the study of a defect (r2SCAN, against HSE06's band edges) gives a Ge_i center in Ca2Ge7O16 [P-4b2, tetragonal] an energy of formation of the defect with the Fermi energy at the gap centre, in the growth limit that favours it of 0.47 eV and a formation energy of the interstitial with the Fermi level at midgap, referenced to the pure element of 0.47 eV.

r2SCAN+rVV10 gives a (0 2 1)-oriented P4Se4 surface [P2_1/c, monoclinic] a VBM depth below vacuum of 5.4 eV.